Simulation summary

TiNiSi4 [F222] by PET-OMat-S (machine-learned potential) -> GH 38.83 GPa, Young's modulus (Voigt–Reuss–Hill average) 106.3 GPa
SnSSe [P-3m1] by rev-vdW-DF2 -> GH 19.73 GPa, Young's modulus (Voigt–Reuss–Hill average) 49.35 GPa, elastic stiffness constant C11 108.6 GPa, elastic stiffness constant C12 30.55 GPa, elastic stiffness constant C13 14.97 GPa
AgCuSe [Cmcm] by PBEsol+U -> GH 14.43 GPa, Young's modulus (Voigt–Reuss–Hill average) 38.98 GPa, Poisson's ratio (Hill) 0.351, polycrystalline longitudinal elastic wave velocity vl 2.945 km s⁻¹, speed of sound (shear waves, polycrystal) 1.412 km s⁻¹, Debye temperature (elastic) 176.7 K
rhombohedral KNbO3 [R3m] by GGA-PBEsol -> GH 48.84 GPa, Young's modulus (Voigt–Reuss–Hill average) 130.6 GPa, elastic stiffness constant C11 240.2 GPa, elastic stiffness constant C12 95.82 GPa, elastic stiffness constant C13 73.00 GPa
NiZnInAs [P3m1] by SevenNet-0 (machine-learned potential) -> GH 13.18 GPa, Young's modulus (Voigt–Reuss–Hill average) 37.53 GPa, elastic stiffness constant C11 110.9 GPa, elastic stiffness constant C12 80.22 GPa, elastic stiffness constant C13 64.05 GPa, elastic stiffness constant C33 105.1 GPa
chalcopyrite CuGaSe2 [I-42d] by PET-MAD-S 1.6 (machine-learned potential) -> GH 27.86 GPa, Young's modulus (Voigt–Reuss–Hill average) 72.96 GPa, elastic stiffness constant C11 86.89 GPa, elastic stiffness constant C12 52.27 GPa, elastic stiffness constant C13 52.58 GPa, elastic stiffness constant C33 85.64 GPa
HfTi2SiO8 [C2/m] by SevenNet-0+D3(BJ) (machine-learned potential) -> GH 107.8 GPa, Young's modulus (Voigt–Reuss–Hill average) 277.4 GPa, Poisson's ratio (Hill) 0.287, polycrystalline longitudinal elastic wave velocity vl 7.880 km s⁻¹, speed of sound (shear waves, polycrystal) 4.307 km s⁻¹, Debye temperature (elastic) 658.3 K
Ti4Al2CO [P-3m1] by MACE-MPA-0 (machine-learned potential) -> GH 90.39 GPa, Young's modulus (Voigt–Reuss–Hill average) 227.3 GPa, elastic stiffness constant C11 250.2 GPa, elastic stiffness constant C12 95.04 GPa, elastic stiffness constant C13 106.0 GPa, elastic stiffness constant C33 298.0 GPa
NbMoCr2N2 [P4mm] by PET-OMat-S (machine-learned potential) -> GH 138.1 GPa, Young's modulus (Voigt–Reuss–Hill average) 357.8 GPa, elastic stiffness constant C11 468.8 GPa, elastic stiffness constant C12 308.9 GPa, elastic stiffness constant C13 143.7 GPa, elastic stiffness constant C33 505.8 GPa
HfZrO3S [Pmm2], on the lattice of HfZrO3Se by MACE-MPA-0+D3(BJ) (machine-learned potential) -> GH 34.51 GPa, Young's modulus (Voigt–Reuss–Hill average) 86.04 GPa, Poisson's ratio (Hill) 0.246, polycrystalline longitudinal elastic wave velocity vl 4.124 km s⁻¹, speed of sound (shear waves, polycrystal) 2.393 km s⁻¹, Debye temperature (elastic) 313.3 K
Sc4Te2Se [R-3m] by PET-MAD-S 1.6 (machine-learned potential) -> GH 30.07 GPa, Young's modulus (Voigt–Reuss–Hill average) 78.77 GPa, elastic stiffness constant C11 113.4 GPa, elastic stiffness constant C12 35.29 GPa, elastic stiffness constant C13 55.27 GPa, elastic stiffness constant C33 103.2 GPa
GaBAsSb [R3m] by PET-OMAD-S (machine-learned potential) -> GH 48.60 GPa, Young's modulus (Voigt–Reuss–Hill average) 121.0 GPa, elastic stiffness constant C11 150.3 GPa, elastic stiffness constant C12 45.79 GPa, elastic stiffness constant C13 36.95 GPa, elastic stiffness constant C33 172.3 GPa
KBaSnNbO6 [F-43m] by MACE-MPA-0 (machine-learned potential) -> GH 88.89 GPa, Young's modulus (Voigt–Reuss–Hill average) 219.6 GPa, elastic stiffness constant C11 267.9 GPa, elastic stiffness constant C12 73.64 GPa, elastic stiffness constant C44 83.78 GPa, Poisson's ratio (Hill) 0.235
wurtzite CdTe [P63mc], wurtzite input cell by PBEsol+D3(BJ) -> GH 11.61 GPa, Young's modulus (Voigt–Reuss–Hill average) 32.15 GPa, elastic stiffness constant C11 62.60 GPa, elastic stiffness constant C12 41.96 GPa, elastic stiffness constant C13 33.92 GPa; vs lab value: CdTe (F-43m): shear modulus = 14.2 GPa; CdTe (zincblende, F-43m): Young's modulus = 37 GPa
MnFe2 [Cmme] by MEAM (force field) -> GH 69.54 GPa, Young's modulus (Voigt–Reuss–Hill average) 182.3 GPa
rock-salt MgS by r²SCAN -> GH 58.34 GPa, Young's modulus (Voigt–Reuss–Hill average) 141.2 GPa, elastic stiffness constant C11 153.8 GPa, elastic stiffness constant C12 44.68 GPa, elastic stiffness constant C44 60.99 GPa